1. rutile GeO2 (#136), diffusion of interstitial silver, path: the lowest for long-range travel along one line, charge +1: r²SCAN (remark: a rival form or path lies close; not checked against measurements) migration volume (positive if pressure raises the barrier) 1.7 Å³, slope of the migration barrier with tensile biaxial strain in the (001) plane -46 meV/%, slope of the migration barrier with tensile strain under uniaxial stress along [100] (minimum over orientations) -60 meV/%, slope of the migration barrier with tensile strain under uniaxial stress along [100] (maximum over orientations) 36 meV/%